dissociation of adsorbed RhH(CO)₄ into adsorbed Rh(CO)₄ and H on O-precovered Rh(111) (7.9 O atoms per nm²), 1.01 nm² surface supercell; harmonic transition-state theory on RPBE//rev-vdW-DF2 (remark: a ligand is bound by another atom than usual; the layer rearranges into a higher form than its reference, and a lower one may exist; an adsorbed state may be short-lived; it may split as it lands; the search may have missed a lower arrangement of the layer; the saddle is mainly another motion than the bond's breaking; may be too fast, as any rise to the separated fragments isn't counted; the reactant is unbound in this method, so this means little); log10(k_1/s⁻¹), forward step, T = 200 °C 12.7; log10(k_1/s⁻¹), forward step, T = 300 °C 13.0; log10(k_1/s⁻¹), forward step, T = 400 °C 13.1
the reaction CH2CCHCC* → CH2CCH* + C2* on Al/Cu-terminated η2-CuAl(001) (axes b < c < a); harmonic transition-state theory on RPBE//rev-vdW-DF2 (remark: the surface itself rearranges); log10(k_1/s⁻¹), forward step, T = 200 °C -7.5; log10(k_1/s⁻¹), forward step, T = 300 °C -4.0; log10(k_1/s⁻¹), forward step, T = 400 °C -1.5; log10 of the site-normalized backward rate constant in s⁻¹ at unit coverages, 300 °C 3.0
reaction Ru(hfac)2(CO)2* → Ru(CF3C(O)CC(CF3)O)(hfac)(CO)2* + H* on Ru(0001) precovered with 5.0 H per nm², 1.59 nm² cell, hfac: hexafluoroacetylacetonate; harmonic transition-state theory on optB88-vdW//rev-vdW-DF2 (remark: the same calculation in rev-vdW-DF2 missed its lab check on clean surfaces' barriers; the search may have missed a lower arrangement of the layer; may be too fast, as any rise to the separated fragments isn't counted); log10(k_1/s⁻¹), forward step, T = 200 °C 4.9; log10(k_1/s⁻¹), forward step, T = 300 °C 6.4; log10(k_1/s⁻¹), forward step, T = 400 °C 7.4
*TiCl₃ → *TiCl₂ + *Cl on the Si/Ti-terminated Ti₅Si₃(0001) facet; harmonic transition-state theory on rev-vdW-DF2 (remark: this method missed its lab check on barriers; the program warned about an electronic state); log10(k_1/s⁻¹), forward step, T = 200 °C 8.7; log10(k_1/s⁻¹), forward step, T = 300 °C 9.4; log10(k_1/s⁻¹), forward step, T = 400 °C 9.8; log10 of the site-normalized backward rate constant in s⁻¹ at unit coverages, 300 °C 4.8
reaction Hf(NH3)CpCl3* → Hf(HCl)(NH2)CpCl2* on Hf/N-terminated HfN(100); harmonic transition-state theory on RPBE//rev-vdW-DF2 (remark: an adsorbate's ring lies on the surface, and has nearly left its metal; the barrier may be far too high, as the path may not begin at the reactant's lowest pose; a reactant or product has no intact minimum; further bonds break past the saddle); log10(k_1/s⁻¹), forward step, T = 200 °C -7.8; log10(k_1/s⁻¹), forward step, T = 300 °C -4.4; log10(k_1/s⁻¹), forward step, T = 400 °C -2.0
Al(CH₃)₂Cl* dissociation into Al(CH₃)₂* and Cl* on Al-terminated RuAl(100) with 16.7 preadsorbed O atoms per nm², 1.07 nm² surface supercell; harmonic transition-state theory on optB88-vdW//rev-vdW-DF2 (remark: the same calculation in rev-vdW-DF2 missed its lab check on clean surfaces' barriers; the surface itself rearranges; the layer rearranges into a lower form than its reference; it may split as it lands; the layer has a lower arrangement that the search missed; counts from the reactant's rearranged layer; may be too fast, as any rise to the separated fragments isn't counted); log10(k_1/s⁻¹), forward step, T = 200 °C 10.3; log10(k_1/s⁻¹), forward step, T = 300 °C 10.7; log10(k_1/s⁻¹), forward step, T = 400 °C 11.0
SiH₄* → SiH₃* + H* over Ni-terminated δ-Ni₂Si(100) (axes b < a < c) in the presence of 5.7 Cl per nm², 1.05 nm² surface supercell; harmonic transition-state theory on rev-vdW-DF2 (remark: this method missed its lab check on clean surfaces' barriers); log10(k_1/s⁻¹), forward step, T = 200 °C 9.4; log10(k_1/s⁻¹), forward step, T = 300 °C 10.1; log10(k_1/s⁻¹), forward step, T = 400 °C 10.5; log10 of the site-normalized backward rate constant in s⁻¹ at unit coverages, 300 °C 8.4; log₁₀ of the reaction probability per gas-surface collision at 300 °C, without blocking by the layer 0.0
reaction Al(acac)Cl2* → Al(acac)Cl* + Cl* on Al-terminated Ni2Al3(10-11), acac: acetylacetonate; harmonic transition-state theory on r2SCAN+rVV10//rev-vdW-DF2 (remark: the same calculation in rev-vdW-DF2 missed its lab check on barriers); log10(k_1/s⁻¹), forward step, T = 200 °C 11.0; log10(k_1/s⁻¹), forward step, T = 300 °C 11.3; log10(k_1/s⁻¹), forward step, T = 400 °C 11.5; log10 of the site-normalized backward rate constant in s⁻¹ at unit coverages, 300 °C 9.6; log₁₀ of the surface reaction probability per collision from the gas phase at 300 °C 0.0
Mo(PF₃)* → Mo* + PF₃* step on silicon-terminated Mo₅Si₃(110); harmonic transition-state theory on r2SCAN+rVV10//rev-vdW-DF2 (remark: the same calculation in rev-vdW-DF2 missed its lab check on barriers; a ligand is bound by another atom than usual); log10(k_1/s⁻¹), forward step, T = 200 °C -0.8; log10(k_1/s⁻¹), forward step, T = 300 °C 1.6; log10(k_1/s⁻¹), forward step, T = 400 °C 3.3
bond-breaking step CHNH* → CH* + NH* on the Al/Cu-terminated (101) slab of θ-CuAl₂; harmonic transition-state theory on r2SCAN+rVV10//rev-vdW-DF2 (remark: the same calculation in rev-vdW-DF2 missed its lab check on barriers); log10(k_1/s⁻¹), forward step, T = 200 °C -0.2; log10(k_1/s⁻¹), forward step, T = 300 °C 2.1; log10(k_1/s⁻¹), forward step, T = 400 °C 3.7; log10 of the site-normalized backward rate constant in s⁻¹ at unit coverages, 300 °C -1.8
MoI₄(a) → MoI₃(a) + I(a) on Si-terminated t-MoSi₂(112) predosed to a coverage of 7.3 H atoms/nm², 1.24 nm² surface supercell; harmonic transition-state theory on optB88-vdW//rev-vdW-DF2 (remark: the same calculation in rev-vdW-DF2 missed its lab check on clean surfaces' barriers; the surface itself rearranges; the layer rearranges into a higher form than its reference, and a lower one may exist; it may split as it lands; may be too fast, as any rise to the separated fragments isn't counted); log10(k_1/s⁻¹), forward step, T = 200 °C 11.7; log10(k_1/s⁻¹), forward step, T = 300 °C 11.8; log10(k_1/s⁻¹), forward step, T = 400 °C 11.9
the reaction SiH3SiH2SiH2* → SiH3SiH2* + SiH2* on Si-terminated HfSi(210) (axes b < c < a); harmonic transition-state theory on rev-vdW-DF2 (remark: this method missed its lab check on barriers; an adsorbate has partly split; the saddle has no imaginary mode on a rigid slab); log10(k_1/s⁻¹), forward step, T = 200 °C 11.0; log10(k_1/s⁻¹), forward step, T = 300 °C 11.4; log10(k_1/s⁻¹), forward step, T = 400 °C 11.6; log10 of the site-normalized backward rate constant in s⁻¹ at unit coverages, 300 °C 8.8
cleavage of Si₂Cl₆* to 2 SiCl₃* on Si-terminated C54-TiSi₂(111) at 1.7 C₆H₆ nm⁻² precoverage, 1.82 nm² surface supercell; harmonic transition-state theory on optB88-vdW//rev-vdW-DF2 (remark: the same calculation in rev-vdW-DF2 missed its lab check on clean surfaces' barriers; only an estimate, as no saddle converged; may be too fast, as any rise to the separated fragments isn't counted); log10(k_1/s⁻¹), forward step, T = 200 °C 6.6; log10(k_1/s⁻¹), forward step, T = 300 °C 7.7; log10(k_1/s⁻¹), forward step, T = 400 °C 8.4; log₁₀ of the reaction probability per gas-surface collision at 300 °C, without blocking by the layer -1.2
Ir(CH₂CHCH₂)(CO)₃* + O* → Ir(CO)₃* + CH₂CH(CH₂)O* on Ir(211) (7.7 O/nm² precoverage), 1.82 nm² surface supercell; harmonic transition-state theory on r2SCAN+rVV10//rev-vdW-DF2 (remark: the same calculation in rev-vdW-DF2 missed its lab check on clean surfaces' barriers; an adsorbed state may be short-lived; it may split as it lands; an earlier saddle may be higher; may be too fast, as any rise to the separated fragments isn't counted); base-10 logarithm of the per-site forward rate constant in s⁻¹ at 200 °C and unit coverages -0.6; base-10 logarithm of the per-site forward rate constant in s⁻¹ at 300 °C and unit coverages 1.9; base-10 logarithm of the per-site forward rate constant in s⁻¹ at 400 °C and unit coverages 3.6
reaction MoCp(CO)2(NO)* → MoCp(CO)(NO)* + CO* on Mo(110) precovered with 4.6 NH per nm², 1.75 nm² surface supercell; harmonic transition-state theory on optB88-vdW//rev-vdW-DF2 (remark: the same calculation in rev-vdW-DF2 missed its lab check on clean surfaces' barriers; an adsorbed state may be short-lived; may be too fast, as any rise to the separated fragments isn't counted); log10(k_1/s⁻¹), forward step, T = 200 °C 8.4; log10(k_1/s⁻¹), forward step, T = 300 °C 9.2; log10(k_1/s⁻¹), forward step, T = 400 °C 9.8
the reaction SiHCl3* → SiCl3* + H* on Si-terminated CoSi2(111) precovered with 3.4 acac per nm², 1.49 nm² cell, acac: acetylacetonate; harmonic transition-state theory on optB88-vdW//rev-vdW-DF2 (remark: the same calculation in rev-vdW-DF2 missed its lab check on clean surfaces' barriers; the layer rearranges into a lower form than its reference; the layer has a lower arrangement that the search missed; counts from the reactant's rearranged layer; the barrier may be too low, as DFT didn't follow the whole path; a lower path may have been missed; may be too fast, as any rise to the separated fragments isn't counted); log10(k_1/s⁻¹), forward step, T = 200 °C -9.0; log10(k_1/s⁻¹), forward step, T = 300 °C -5.3; log10(k_1/s⁻¹), forward step, T = 400 °C -2.7
surface reaction SiH₂I(ads) → SiH₂(ads) + I(ads) on ScSi(010) with mixed Sc/Si termination (c < a < b); harmonic transition-state theory on RPBE//rev-vdW-DF2 (remark: a bond is so stretched that an adsorbate may be little more than its pieces); log10(k_1/s⁻¹), forward step, T = 200 °C 11.7; log10(k_1/s⁻¹), forward step, T = 300 °C 12.0; log10(k_1/s⁻¹), forward step, T = 400 °C 12.1
Si₃H₈(ads) → SiH₃SiH₂(ads) + SiH₃(ads) on the Si-terminated (111) surface of NiSi₂ at a CH₂CHCH₂ precoverage of 5.2 nm⁻², 1.15 nm² surface supercell; harmonic transition-state theory on RPBE//rev-vdW-DF2 (remark: the surface itself rearranges; the layer has a lower arrangement that the search missed; the search may have missed a lower arrangement of the layer; no saddle, and the path may rise further; the reactant is unbound in this method, so this means little); log10(k_1/s⁻¹), forward step, T = 200 °C -18.2; log10(k_1/s⁻¹), forward step, T = 300 °C -12.5; log10(k_1/s⁻¹), forward step, T = 400 °C -8.4
WO₂F₂(a) → WO₂F(a) + F(a) on Si-terminated t-WSi₂(112) predosed to a coverage of 4.8 O atoms/nm², 1.24 nm² surface supercell; harmonic transition-state theory on r2SCAN+rVV10//rev-vdW-DF2 (remark: the same calculation in rev-vdW-DF2 missed its lab check on clean surfaces' barriers; the surface itself rearranges; the barrier may be too high, as the path starts above the reactants' lowest state; the saddle has no imaginary mode on a rigid slab); log10(k_1/s⁻¹), forward step, T = 200 °C 6.9; log10(k_1/s⁻¹), forward step, T = 300 °C 7.9; log10(k_1/s⁻¹), forward step, T = 400 °C 8.6; log10 of the site-normalized backward rate constant in s⁻¹ at unit coverages, 300 °C 3.1